Simulation summary

1. BaTb₂PdO₅ (space group P4/mbm, #127): r²SCAN avg. Bader vol. (Ba) 22.2 Å3, avg. Bader vol. (Tb) 13.2 Å3, avg. Bader vol. (Pd) 15.9 Å3, avg. Bader vol. (O) 12.3 Å3
2. NaMgUBr₆ (space group P3̄1c, #163): r2SCAN+U shifted to the HSE06 gap static refractive index n(0) 1.83, ion-clamped dielectric constant 3.34, 589 nm refractive index 1.88, long-wavelength Δn 0.036, refractive-index anisotropy at 589 nm 0.043, reciprocal dispersive power 17
3. V(OH)F (space group P2₁2₁2₁, #19): r2SCAN+U V 3d PDOS per atom integrated over occupied states 3.5, barycentre of the filled part of the V 3d band referenced to the valence band edge Ev -0.76 eV, O 2p PDOS per atom integrated over occupied states 5.1, barycentre of the filled part of the O 2p band referenced to the valence band edge Ev -5.62 eV, H 1s PDOS per atom integrated over occupied states 0.3, barycentre of the filled part of the H 1s band referenced to the valence band edge Ev -8.41 eV
4. Y₂Ru₂Si₂C (space group C2/m, #12): r²SCAN ΔHf -0.85 eV per atom
5. CoPt₄Cu (space group P4/mmm, #123): r²SCAN V/N 14.0 Å^3/atom
6. NiPtCu (space group I4mm, #107): r²SCAN volume-specific absorption cross-section σ_abs/V of a small sphere in H₂O (400–700 nm) 16 μm²/μm³, volume-specific absorption cross-section σ_abs/V of a small sphere in H₂O (700–1350 nm) 3.5 μm²/μm³
7. Ba2ScTiS6 (space group R-3m): HSE computed VBM–CBM gap 0.00 eV
8. CaCo₃Si₄O₁₂ (space group P1, #1): r2SCAN+U electron effective mass me* along the a direction 12 m_e
9. Sc₂Ir₂Al (space group Immm, #71): r²SCAN single-crystal elastic constant C44 22.4 GPa, single-crystal elastic constant C55 39.6 GPa, single-crystal elastic constant C66 64.3 GPa
10. MgRhGa₄ (space group Pmma, #51): r²SCAN first-neighbor distance r(Rh–Ga) 2.39 Å, first-neighbor distance r(Ga–Ga) 2.58 Å, first-neighbor distance r(Mg–Rh) 2.63 Å
11. Ti₃Ta₃Pt₂ (space group R32, #155): r²SCAN absorptive part ε2 of the interband dielectric function averaged from 800 to 2500 nm 53
12. Mg14SiBi (space group P-6m2): r²SCAN (ρλ)_max (worst transport axis) 18.9 ×10⁻¹⁶ Ω m²
13. Mg₄In₅Sn₂ (space group P2/m, #10): r²SCAN energy width ΔE of the hyperbolic window 0.00 eV, absorptive part ε2 of the interband dielectric function averaged from 800 to 2500 nm 80
14. CrNi₆Rh (space group P6̄m2, #187): r²SCAN ε2 at 3 eV excluding the intraband (Drude) term 14, ε2 at 5 eV excluding the intraband (Drude) term 6.7
15. BaMnFeF7 (space group C2/c): HSE computed minimum direct energy gap 2.80 eV
16. La₂Mg₁₆Ag (space group R3m, #160): r²SCAN single-crystal elastic constant C11 79.3 GPa, single-crystal elastic constant C12 25.8 GPa, single-crystal elastic constant C13 17.9 GPa, single-crystal elastic constant C33 89.0 GPa, single-crystal elastic constant C44 25.1 GPa, single-crystal elastic constant C14 -2.3 GPa
17. Ca₄Pd₂AgAu (space group R3̄m, #166): r²SCAN wavelength of the reflectance dip 460 nm, reflectance at the dip minimum 47 %
18. Ca₂RhIrSb₂ (space group Ibam, #72), iridium-193 Mössbauer spectra: r²SCAN iridium isomer shift referenced to metallic iridium -1.01 mm/s
19. La2Cu3Al5 (space group Ibam): r²SCAN plasma frequency 3.99 eV, rms Fermi velocity ⟨v_F²⟩^(1/2) 5.09 ×10⁵ m/s, resistivity–mean free path product (ρλ) 16.9 ×10⁻¹⁶ Ω m², smallest principal plasma frequency 3.85 eV, ωp,max 4.23 eV, best-axis ρλ 16.3 ×10⁻¹⁶ Ω m²
20. ScNiRhSi₃ (space group I4/mmm, #139): r²SCAN wavelength of the reflectance dip 410 nm, reflectance at the dip minimum 44 %
21. popovite (Cu₅O₂(AsO₄)₂): HSE computed minimum direct energy gap 3.29 eV
22. SrRhSn₂ (space group Cmcm, #63): r²SCAN bulk modulus K 62 GPa
23. KMg₄Mn₆O₁₅ (space group Im3̄m, #229): r2SCAN+U η of the EFG at Mn 0.00, magnitude of the Mn quadrupole coupling constant 14.7 MHz, max. NQR freq. (Mn) 4.40 MHz
24. Cu₂Se₃O₆ (space group P1̄, #2): r2SCAN+rVV10 first-neighbor distance r(Se–O) 1.69 Å, first-neighbor distance r(Cu–O) 1.91 Å